Computed values

[RPBE at r2SCAN's lattice] BN in F-43m, C on B's site next to a vacancy of B, charge -2, Cs symmetry: smallest bond length r(C–N) at the defect centre = 1.394 Å